Computed values

hexagonal GeSb4Te7 (space group P-3m1), +0.75% uniaxial strain along [11-20] by r2SCAN+rVV10 (remark: without LO-TO splitting) -> highest optical phonon frequency at Γ 174 cm^-1